Calculations on a Zn atom occupying an Ag lattice site (Zn_{Ag}) (site 3 of 4) in Ag7Pd3 (P-1, triclinic) (sublattice concentration 1/21) with PET-OMat-S (machine-learned potential) yield a substitution energy E_sub of -0.67 eV.

With HSE06, we obtain for HoOH(1 1 0) (F-43m, cubic) (3.7 Å thick film) a magnetic moment of 1.33 μB per atom.

With PBEsol, we obtain for an Al atom occupying a Ga lattice site (Al_{Ga}) (next to 6 Ga, 3 Rh, 4 Ru and 1 Sc) in Ga4RhRu2Sc (R-3m, rhombohedral) (sublattice concentration 1/16) a substitution energy E_sub of -0.58 eV.

With r2SCAN, we obtain for IrCuS2(0 1 0) (P2_1/m, monoclinic) (12.5 Å thick film) (remark: doubtful: it includes the strain energy of another functional's geometry) an E_surf of 1.03 J/m2.

Calculations on ScLa2(10-10) (R32, rhombohedral) (3.6 Å thick film) with PBEsol yield a work function φ of 2.85 eV.

Calculations on Ca6Cu6As3PSb2 (P-6) with PET-OMAD-S (machine-learned potential) yield a K0 of 70 GPa.

Calculations on a Br atom occupying a Te lattice site (Br_{Te}) (site 2 of 5) in ordered PtS0.75Te1.25 (P3m1, trigonal) (sublattice concentration 1/20) with SCAN+rVV10 yield a substitution energy E_sub of 0.68 eV.

With HSE06, we obtain for Tl2SiSe3 (P-1, triclinic) an E_f of -0.55 eV per atom.

With r2SCAN, we obtain for Zn2CuAg12 (Immm) an E_f of 0.02 eV per atom.

With PBEsol, we obtain for CdInTlGeSe4 (I222, orthorhombic) an E_f of -0.36 eV per atom.

Calculations on a Hf atom occupying a Nb lattice site (Hf_{Nb}) (8-fold site) in W4Nb5 (I4/mmm, tetragonal) (sublattice concentration 1/15) with r2SCAN+SOC yield a D(E) averaged from about 0.4 eV below to about 0.4 eV above EF of 0.821 states/eV per atom.

With HSE06, we obtain for TiWMoAl (F-43m) a calculated bandgap energy of 0.00 eV.

With PBEsol, we obtain for Ni2Co3Rh(11-20) (P3m1, trigonal) (3.8 Å thick film) a D(E) averaged from about 0.2 eV below to about 0.2 eV above EF of 1.460 states/eV per atom, a spin polarization P close to the Fermi level of -59.32 % and a maximum spin magnetic moment on a single atom of 1.994 μB.

With r2SCAN, we obtain for Rh5Ti4Sc(1 0 1) (P4/mmm, tetragonal) (11.7 Å thick film) a calculated bandgap energy of 0.00 eV.

Calculations on ZnScY2 (P4mm, tetragonal) with HSE06 yield a D(E) averaged from about 0.4 eV below to about 0.4 eV above EF of 0.912 states/eV per atom.

With r2SCAN, we obtain for the neutral P vacancy (V_{P}) (next to 4 Ga) in ordered In0.4Ga0.6P0.6Sb0.4 (Cm, monoclinic) (30-atom simulation cell) an average outward displacement of the defect's nearest neighbors of -0.544 angstrom and a max. displacement of host atoms of 2.211 angstrom.

Calculations on ordered Mg0.25Cd0.25Hg0.5Te (I-42m, tetragonal) with B1WC yield a calculated largest energy gap near the Fermi level of 1.024 eV and a calculated highest occupied to lowest unoccupied eigenvalue gap of 1.024 eV.

With vdW-DF-cx, we obtain for ordered LaSe1.75S0.25 (P1, triclinic) (remark: doubtful: it includes the strain energy of another functional's geometry) a mixing enthalpy with respect to P21/c LaSe2 and P21/c LaS2 of 0.013 meV/atom.

Calculations on InCu2Lu2(1 0 0) (P4/mbm, tetragonal) (10.9 Å thick film) with r2SCAN yield an average nearest-neighbour interatomic distance of 2.669 angstrom, an extent of the slab's atomic coordinates along the surface normal of 9.463 angstrom and a shortest interatomic distance of 2.460 angstrom.

Calculations on CdTa11S24 (P-62m, hexagonal) with HISS yield a D(E) averaged from about 0.4 eV below to about 0.4 eV above EF of 0.375 states/eV per atom.

Calculations on ZnFeTa4(1 0 1) (P4/mcc, tetragonal) (7.8 Å thick film) with r2SCAN yield an average nearest-neighbour interatomic distance of 2.467 angstrom, an extent of the slab's atomic coordinates along the surface normal of 6.273 angstrom and a shortest interatomic distance of 2.285 angstrom.

With PBEsol, we obtain for PbCs2F6(11-20) (P-3m1, trigonal) (12.8 Å thick film) a calculated bandgap energy of 3.41 eV.

Calculations on neutral interstitial Na (Na_{i}) in sodium hexafluorostannate(IV) (P4_2/mnm, tetragonal) (36-atom simulation cell) with r2SCAN yield a calculated largest energy gap near the Fermi level of 5.785 eV and a calculated highest occupied to lowest unoccupied eigenvalue gap of 0.000 eV.

Calculations on In substituting for Si (next to 3 C) in Ge2SiC (Pm) (1 in 6) with PBEsol+D3(BJ) yield a D(E) averaged from about 0.4 eV below to about 0.4 eV above EF of 0.097 states/eV per atom.